First-principles data

| Formula | Space group | Case | Method | Remark | Result |
|---|---|---|---|---|---|
| ionizing collision of an electron with a free CoS molecule yielding Co + S⁺ + 2e | - | - | B2GP-PLYP-D3(BJ)//ωB97X-D3(BJ) | not checked against measurements; the double hybrid and the other functionals disagree | 0 K thermochemical limit for the reaction 13.35 eV |
| an O vacancy near the interface of GeO2 on Ge(001) | - | 4.9 Å into the amorphous GeO2 from interface 2, at a site bonded to 2 Ge | HISS | one site in one model; the same calculation in HSE06 missed its lab check | ε(0/-2) − E_VBM, Ge 0.92 eV |
| F interstitial defect in a low-density amorphous InGaZnO4 network (5.53 g cm⁻³) | - | mean over 4 sites with 1 In + 1 Ga around the defect's anion, Fermi level at the conduction band minimum, against ½F2 | HSE06 | a learned potential made the glass; not checked against measurements | defect formation energy E^f[X^q] for q = -1 -3.25 eV |
| an isolated pair of neutral Rb and Tc atoms | - | lowest electronic state found, positive if the Tc end is positive | scalar-relativistic r2SCAN | - | electric dipole moment μ(r = 0.3 Å) -2.12 D; electric dipole moment μ(r = 0.4 Å) 3.94 D; electric dipole moment μ(r = 0.45 Å) -1.19 D; electric dipole moment μ(r = 0.5 Å) -1.00 D; electric dipole moment μ(r = 0.6 Å) -1.02 D; electric dipole moment μ(r = 0.7 Å) -1.28 D |
| net reaction MoCl4(gas) + 4 SiH(CH3)3(gas) → Mo(solid) + 4 SiCl(CH3)3(gas) + 2 H2(gas) | - | - | CCSD(T) with measured sublimation enthalpies | - | ΔH(298 K) of reaction -4.77 eV |
| Al/Sc-terminated Al3Sc(111) with one Al atom 2.5 Å below the surface replaced by Hf | - | - | BEEF-vdW on rescaled rev-vdW-DF2 geometries | the same calculation in rev-vdW-DF2 missed its lab check on pure metals | Hf-for-Al substitution energy vs. solid hafnium and aluminum 1.04 eV; E_segr from a like site at 4.9 Å depth to this site (negative if exothermic) -0.16 eV |
| amorphous In-Ga-Zn oxide (In:Ga:Zn = 5:1:3) | - | Zn atom (neighbours O at 1.91, 1.98, 2.02 and 2.04 Å; nearest metal Zn at 2.99 Å; 3.75 Å from the defect) at interstitial H (charge +1; as a hydroxyl; nearest metals Zn at 2.4 Å, In at 2.5 Å, In at 2.8 Å, In at 3.0 Å and In at 3.1 Å) | HSE06 ΔSCF on r2SCAN geometries | not checked against measurements; a learned potential made the glass; without the cell's charged background, about 0.2 eV higher per unit of positive charge | core-electron binding energy shift ΔCEBE of Zn 2p from the Zn mean in the defect-free film 0.15 eV |
| the reaction HCO* → CO* + H* on Ni-terminated δ-Ni2Si(100) (axes b < a < c) | - | - | r2SCAN+rVV10//rev-vdW-DF2 | the same calculation in rev-vdW-DF2 missed its lab check | E_a from the adsorbed reactant 1.11 eV |
| short-circuited W(110)/Hf0.5Zr0.5O2(001)/W(110) capacitor with a polar Pca2_1 film | - | 8 cation planes thick, ordered alloy, bcc W strained to fit the film, abrupt single-domain model, polarization counted from cubic fluorite, with Nb in place of all the outermost cations and 1/2 O added for each outermost cation at its top interface, at the top electrode | LDA on r2SCAN+rVV10 geometries | the same calculation in r2SCAN+rVV10 missed its lab check; includes any change in the interface's bonding | change in the interfacial barrier E_C − E_F on ferroelectric switching (P away from minus toward the electrode) 0.20 eV |
| pristine MgO(100) surface | - | reaction SiMe3(NMe2) → SiMe3* + NMe2* (dissociative adsorption), 1.41 nm² cell | RPBE//r2SCAN+rVV10 | r2SCAN+rVV10 missed its lab check on barriers; the saddle covers only part of the step | E_a (relative to the adsorbed state) 1.56 eV; relative energy of the transition state (zero = separated reactants) 2.13 eV; E_b,rev from an intermediate state -0.05 eV; effective energy barrier (largest climb from any state to any later state on the path) 2.18 eV |
| Mo3Al | Pm-3n | free-standing 0.75 nm thick (111) film, 11 atomic layers, both faces Al-terminated, 300 K, current along [1-21] | r2SCAN | not checked against measurements; very sensitive to the Fermi level | ballistic conductance per unit width 1.84 G₀/nm; ballistic conductance per unit cross-sectional area 0.190 ×10¹⁵ S/m²; ballistic conductance per unit area relative to bulk 0.365; electrical conductivity normalized to the bulk value for the same constant relaxation time 0.104 |
| reaction CuCl* + Zn* → ZnCl* + Cu* on Cu(111) | - | - | harmonic transition-state theory on r2SCAN+rVV10//rev-vdW-DF2 | the same calculation in rev-vdW-DF2 missed its lab check on barriers; the saddle is only one stage's, and another may be higher; a lower minimum lies just before the saddle; DFT didn't follow the whole path | common logarithm of the rate constant of the forward reaction in s⁻¹ per site, at 200 °C and unit coverages 13.0; common logarithm of the rate constant of the forward reaction in s⁻¹ per site, at 300 °C and unit coverages 13.0; common logarithm of the rate constant of the forward reaction in s⁻¹ per site, at 400 °C and unit coverages 12.9 |
| the aqueous cleavage of the Zr-N bond of Zr(OH)3-NH2 (a cluster model of the oxidised surface of a nitride of Zr) by F⁻ | - | 3 further explicit waters, etchant at 1 mol/L, a path on which the metal first binds the new group | DLPNO-CCSD(T)/CBS//B3LYP-D4 plus ωB97M-V/SMD solvation | this method missed its lab check; the metal has fewer neighbors than in many solids, so may react far more easily than its film; the metal may hold too few waters; ωB97M-V's barriers on metals are below measured ones | free energy of activation ΔG_act (25 °C, max. rise from reactants or any prior minimum) 43.0 kJ mol⁻¹; log10(k_Eyring/s⁻¹) per bond at 25 °C with 1 mol/L etchant 5.3 |
| Ge–H bond-breaking reaction of SiGe with HF in aqueous media (cluster model: Ge(SiH3)2F–H) | - | 3 further explicit waters, etchant at 1 mol/L, associative path | B3LYP-D4/C-PCM | this method missed its lab check; ωB97M-V's barriers for Ge and SiGe are far above those from measured etch rates | Gibbs free energy increase at 25 °C between the two points that define the ωB97M-V barrier 123.7 kJ mol⁻¹ |
| the gas-phase reaction AlCl3 + H2S → AlCl2(SH) + HCl | - | - | transition-state theory on ωB97M(2)//ωB97M-V | not checked against measurements; the saddle lies below the separated products; the barrier from the reactants' complex may be much higher | log10 of the rate per molecule in s⁻¹ at a co-reactant partial pressure of 100 Pa and 200 °C 0.7; log10 of the rate per molecule in s⁻¹ at a co-reactant partial pressure of 100 Pa and 300 °C 1.1; log10 of the rate per molecule in s⁻¹ at a co-reactant partial pressure of 100 Pa and 400 °C 1.4 |
| wurtzite-type Al0.67Sc0.33N(0001) capacitor with Si-terminated NiSi2(111) electrodes at zero bias | - | 8 cation planes thick, ordered alloy with zigzag chains of the rarer cation, fluorite-type NiSi2 strained to fit the film, abrupt single-domain model, planes counted from the interface that the polarization points away from | r2SCAN+rVV10 | not checked against measurements | N(E_F) in cation plane 7 0.0030 per eV per cation; N(E_F) in cation plane 8 0.021 per eV per cation |
| gaseous n-C3F7OCF=CF2 | - | name: perfluoro(propyl vinyl ether) | ωB97X-D3(BJ) | - | zero-point energy correction 1.760 eV |
| one adsorbed Ir atom at a B-type step (triangular microfacet) of Ir(111) with an alternating Ir–Zn step edge | - | - | transition-state theory on RPBE with r2SCAN+rVV10's prefactor | the same calculation in r2SCAN+rVV10 missed its lab check on barriers; the adatom is metastable, as it's lower once it enters or rearranges the surface; the added element's arrangement is assumed; the prefactor is assumed, and may be tenfold off | push-out rate per path for descending the step at 25 °C 2.2e+07 s⁻¹; push-out rate per path for descending the step at 100 °C 2.2e+08 s⁻¹; push-out rate per path for descending the step at 250 °C 3.2e+09 s⁻¹; push-out rate per path for descending the step at 400 °C 1.4e+10 s⁻¹ |
| near-interface oxygen vacancy in a-HfO2/a-InGa3Zn2O8 | - | 2.5 Å into the amorphous InGa3Zn2O8 from interface 1, total charge +1, reaction: H in the O vacancy → the vacancy + H on a nearby anion | r2SCAN + transition-state theory with a kT/h prefactor | one path at one site in one model; not checked against measurements | log10 of the zero-point-energy-corrected forward reaction frequency in Hz (s⁻¹) at 125 °C 4.3; log10 of the zero-point-energy-corrected forward reaction frequency in Hz (s⁻¹) at 400 °C 8.1; log10 of the backward rate constant in s⁻¹, including ZPE correction, at 125 °C 6.2; log10 of the backward rate constant in s⁻¹, including ZPE correction, at 400 °C 9.2 |
| diamond cubic Si | Fd-3m | As–vacancy pair (E center), charge 0, spin 1/2, about Cs symmetry, nucleus: Si with 4 Si at 2.36 Å, 3.82 Å from the atom with the most spin | r2SCAN on HSE06 geometries | the isotropic part lacks core polarization | ²⁹Si isotropic hyperfine coupling constant -29.3 MHz; anisotropic ²⁹Si hyperfine constant b (A∥ = a + 2b) -4.88 MHz |
| the gas-phase dissociative ionization e⁻ + ZrCp(NH2) → ZrCp + NH2⁺ + 2 e⁻ | - | - | PBE0-D3(BJ)//ωB97X-D3(BJ) | not checked against measurements; a ground state's spin is unsure | 0 K thermochemical limit for the reaction 15.32 eV |
| zinc blende BN | - | native N interstitial, charge 0, spin 1/2, about D2 symmetry, nucleus: B with 4 N at 1.44 to 1.60 Å, 1.44 Å from the atom with the most spin, mean of 4 alike | r2SCAN on HSE06 geometries | in a test radical the isotropic part was over 25% off the all-electron value | ¹¹B isotropic HFCC 12.1 MHz; b(¹¹B) (A∥ = a + 2b) 4.90 MHz |
| F-terminated Si0.5Ge0.5(100)-(2×1) surface with one F per dimer atom | - | etch step (*Ge)(*Si)SiF2 + F(g) → (*Si)SiF3 + *Ge• (F• breaking the Si-Ge back bond, from the Si side; once the site has reacted with 1 F2), at a site where one Si atom starts bonded to F at 1.59, F at 1.59, Si at 2.34, Ge at 2.38 Å, 1.22 nm² cell | r2SCAN+rVV10 | its electronic state is in doubt; one random arrangement of the alloy | d(Si–F) of the new bond in the product 1.59 Å |
| substitutional P at the Ta site 4.2 Å below the Si-terminated TaSi2(10-12) surface | - | P relaxes off the site | RPBE on rescaled rev-vdW-DF2 geometries | the same calculation in rev-vdW-DF2 missed its lab check on pure metals; metastable, as a structure with a displaced host atom lies lower | substitution energy of P for Ta (P referenced to gas-phase PH3 minus 3/2 H2, Ta to solid Ta) 3.95 eV |